hybrid DFT (HSE06) predicts that a carbon dangling bond (three silicon neighbors) with added fluorine near the interface between SiO2 and the polar faces of 4H-SiC (model 2) (0.9 Å from the SiO2/4H-SiC(000-1) C-face interface (interface 2), on the 4H-SiC side) (remark: one site in one model; shallow levels aren't counted; a lower structure may be missing) has a q (stable for all EF in the 4H-SiC gap) of 0.00 e.